DFT results

Within PBEsol, manganese monotelluride (space group P6_3/mmc) (+6.75% shear strain between [11-20] and [0001]) is found to have an average v_F of 3.460 10⁵ m/s, a maximum local spin moment of 3.730 μ_B, an energy relative to the unstrained structure of 9.927 meV atom⁻¹ and a shearing stress (τ) of 2.248 GPa. In experiments on unstrained MnTe (NiAs type, P63/mmc), the ordered moment is 5 μB (for Mn).
Within r2SCAN, ZrSe (space group P63/mmc) (on the lattice of ZrTe) (remark: doubtful) is found to have an average v_F of 3.113 10⁵ m/s.
MoZn3 (space group Pm-3m) was studied in PBE (remark: doubtful), where its average v_F equals 4.528 10⁵ m/s.
SnCdSe2 (space group P4/mmm) (-2.4% uniaxial strain along [001]) was studied in PBE (remark: doubtful), where its average v_F equals 6.882 10⁵ m/s.
Within r2SCAN, TiMoN2 (space group P-3m1) (on the lattice of ZrMoN2) is found to have an average v_F of 3.388 10⁵ m/s.
hexagonal close-packed elemental tin was studied in r2SCAN (remark: doubtful), where its average v_F equals 12.38 10⁵ m/s.
Within RPBE, L12 Pd3Au (-2% biaxial strain in the (110) plane) (remark: doubtful) is found to have an average v_F of 2.590 10⁵ m/s.
Within LDA, molybdenum mononitride (space group C2/m) is found to have an average v_F of 4.743 10⁵ m/s.
L12 PtNi3 (space group Pm-3m) (at 8 GPa) was studied in PBE (remark: doubtful), where its average v_F equals 2.317 10⁵ m/s.
ScBN2 (space group P-6m2) was studied in r2SCAN+rVV10, where its average v_F equals 2.110 10⁵ m/s.
Li3Ga (space group Fm-3m) was studied in r2SCAN (remark: doubtful), where its average v_F equals 8.591 10⁵ m/s.
Within vdW-DF-C09, NiCu (space group Pm-3m) is found to have an average v_F of 2.074 10⁵ m/s and a maximum local spin moment of 0.157 μ_B.